BPO4 (P3221), at 15 GPa by DFT (PBE) → calculated lowest direct bandgap 7.895 eV